a shorted capacitor of wurtzite Al0.75Y0.25N (0001) between B-ended ZrB2(0001) electrodes, 8 cation planes thick, ordered alloy with zigzag chains of the rarer cation, AlB2-type ZrB2 strained to fit the film, abrupt single-domain model, at the interface that the polarization points toward by r²SCAN+rVV10 (remark: not checked against measurements; the electrode is strained by up to 5.6%) -> areal density of contacts from the film's Al to the electrode's B 8.1 per nm², shortest length of contacts from the film's Al to the electrode's B 2.27 Å, mean length of contacts from the film's Al to the electrode's B 2.29 Å, areal density of contacts from the film's Y to the electrode's B 10.7 per nm², shortest length of contacts from the film's Y to the electrode's B 2.50 Å, mean length of contacts from the film's Y to the electrode's B 2.90 Å